First-principles data

step in which adsorbed AlH(CH$_{3}$)$_{2}$ and adsorbed TaF$_{5}$ react to give adsorbed AlH(CH$_{3}$)$_{2}$F and adsorbed TaF$_{4}$ on Al-terminated Al$_{3}$Ta(110) by rev-vdW-DF2 -> Ta-F distance in the transition state (breaking bond) 2.49 Å, Al-F distance in the transition state (forming bond) 2.34 Å, magnitude of the transition state's imaginary frequency (rigid slab) 141 cm-1, net Bader charge on the adsorbate in the transition state -2.58 e, zero-point correction to the forward barrier -0.02 eV
hafnium silicate (HfSiO$_{4}$) [I4$_{1}$/amd, no. 141], silicon-site phosphorus, charge 0, spin 1/2, about C2 symmetry, nucleus: O with 1 Si at 1.63 Å and 2 Hf at 2.12 to 2.26 Å, 3.31 Å from the atom with the most spin, mean of 2 alike by DD-PBE0 on HSE06 geometries (remark: this charge is never the stable one) -> isotropic ¹⁷O hyperfine coupling a -6.70 MHz, axial ¹⁷O hyperfine coupling b (A∥ = a + 2b) -1.00 MHz, quadrupole coupling eQVzz/h of ¹⁷O -2.71 MHz, net spin on the atom (in its Voronoi cell) 0.015 electrons
S-covered Mo(100) at a coverage of 1.3 S atoms/nm², starting from the clean surface, 0.79 nm² cell by r2SCAN+rVV10 (remark: a rebuilt layer, which a real surface needn't reach; from a provisional projection; r2SCAN+rVV10's magnetism here may be an artefact) -> mean ICOHP of the intact back bonds to Mo before the modification (surface Mo bonded to 1 S of the added atoms) -2.16 eV, mean ICOHP of the intact back bonds to Mo after the modification (surface Mo bonded to 1 S of the added atoms) -1.83 eV
amorphous Al$_{2}$O$_{3}$ with 7.2 OH/nm², Mo(CO)6 adsorbed on a full inhibitor layer of trichloro(propyl)silane (bound by Si(nPr)Cl3 + H* → SiC3H7Cl2* + HCl; 2.7 per nm²), 1.11 nm² cell by optB88-vdW//r2SCAN+rVV10 (remark: not checked against measurements; one patch of a glass that a learned potential made; the slab has a lower form) -> molecular adsorption energy (negative if bound) -0.96 eV
the gas-phase reaction AlH(N(CH3)2)2 → AlH(N(CH3)2) + N(CH3)2 by r2SCAN-D4//PBE0-D3(BJ) (remark: not checked against measurements) -> reaction enthalpy at 298 K 350.2 kJ/mol
Ge(111):H with one H bonded to each outermost Ge, reaction Ge-H* + HfCl4 → Ge-HfCl3* + HCl (ligand exchange on a hydrogen-ended surface), 1.25 nm² cell by r2SCAN+rVV10 -> H-Cl distance at the transition state (a bond that the reaction forms) 1.42 Å, Hf-Ge distance at the transition state (a bond that the reaction forms) 2.88 Å, Ge-H distance at the transition state (a bond that the reaction breaks) 2.12 Å, Hf-Cl distance at the transition state (a bond that the reaction breaks) 2.65 Å, lower bound on the transition state's imaginary frequency 198 cm-1
indium gallium oxide (amorphous, 1 In per 5 Ga), O atom (bonded to 1 In and 2 Ga; 2.77 Å from the defect) at an O vacancy holding one H (charge -1; as H on metal; the missing O was bonded to 1 In and 3 Ga; nearest metals Ga at 1.5 Å, Ga at 2.1 Å, Ga at 2.1 Å, In at 2.3 Å and In at 3.5 Å) by r²SCAN (remark: not checked against measurements; a learned potential made the glass; metals trap two of the electrons, and in HSE06 such forms are almost never as stable as charge +1; without the cell's charged background, about 0.2 eV higher per unit of positive charge; with the core hole its sign may differ) -> initial-state O 1s binding-energy shift (relative to its element's mean in the defect-free film) -0.19 eV, initial-state O 1s binding-energy shift (relative to the same atom without the defect) -0.12 eV
bare W(110), reaction Mo(CO)6 → Mo(CO)5* + CO* at a full inhibitor layer of butylamine (bound by BuNH2 → C4H10N* + ½ H2; 6.1 per nm²), less one molecule per cell,, 1.48 nm² cell by r2SCAN+rVV10 (remark: not checked against measurements; the inhibitors move aside, over an unknown barrier; the top may be a constrained point on the way into the layer) -> transition-state energy (relative to the separated reactants) 2.36 eV, shift of the transition-state energy by the inhibitor (inhibited less uninhibited surface, each at its best site) 7.96 eV
metathesis reaction SiH(CH$_{3}$)$_{3}$ + SiH$_{2}$Cl$_{2}$ → SiCl(CH$_{3}$)$_{3}$ + SiH$_{3}$Cl in the gas phase by CCSD(T)//ωB97X-D3(BJ) (remark: not checked against measurements) -> reaction enthalpy at 298 K -20.2 kJ/mol
aqueous cleavage of the Ge-Ge bond of GeH2(GeH3)-GeH3 (a cluster model of germanium) by water (helped by ethylenediamine), 3 further explicit waters, etchant at 1 mol/L, direct path with no adduct by LC-ωPBE-D3(BJ)/SMD//B3LYP-D4 (remark: this method missed its lab check; no saddle was found, so a constrained structure stands in for it) -> Gibbs energy of the first transition state relative to the separated reactants (Ge-O forms, Ge-Ge breaks and 2 H transfers, 25 °C) 129.1 kJ/mol
NO* on Ru(0001) by RPBE//rev-vdW-DF2 (remark: the same calculation in rev-vdW-DF2 missed its lab check on binding energies) -> harmonic free energy of adsorption at 10 Pa (200 °C) -0.95 eV, harmonic free energy of adsorption at 10 Pa (300 °C) -0.70 eV, harmonic free energy of adsorption at 10 Pa (400 °C) -0.46 eV
rutile TiO2 with 2 Sc for Ti and 2 interstitial Li in 8 formula units, lowest arrangement found, stress-free, space group C2 by GGA-PBEsol (remark: not checked against measurements) -> lowest zone-center optical phonon (26-atom cell, no LO-TO splitting) 78 cm-1, highest zone-center optical phonon (26-atom cell, no LO-TO splitting) 798 cm-1